Computed values

According to r²SCAN, TaRu2 (Pnma) has a CIELAB lightness L* of 81, a CIELAB red-green coordinate a* of -1, a CIELAB b* of 1 and a CIELAB chroma C* of 1.
According to r²SCAN, IrNiMn$_{2}$ (I$\bar{4}$m2, no. 119) has an imaginary part of the dielectric constant due to interband transitions at 0.5 eV of 74, an imaginary part of the dielectric constant due to interband transitions at 0.75 eV of 50, an imaginary part of the dielectric constant due to interband transitions at 1 eV of 46, an imaginary part of the dielectric constant due to interband transitions at 1.25 eV of 45, an imaginary part of the dielectric constant due to interband transitions at 1.5 eV of 43 and an imaginary part of the dielectric constant due to interband transitions at 2 eV of 35.
At the r²SCAN+rVV10 level, SbNS (P2$_{1}$/c, no. 14) shows a S 3p electron count per atom (filled states) of 4.5 and a VBM-referenced center of mass of the occupied S 3p partial DOS of -2.67 eV.
According to r²SCAN, Ga$_{3}$Ca (P6$_{3}$/mmc, no. 194) has a Drude plasma energy ħΩ_p of 5.79 eV, a square root of the mean-square Fermi velocity of 7.03 ×10⁵ m/s, a ρ$_{0λ}$ product of 11.3 ×10⁻¹⁶ Ω m², a minimum plasma frequency of 4.83 eV, a plasma frequency along the direction where it is highest of 7.33 eV and a ρλ product along the best axis of 7.63 ×10⁻¹⁶ Ω m².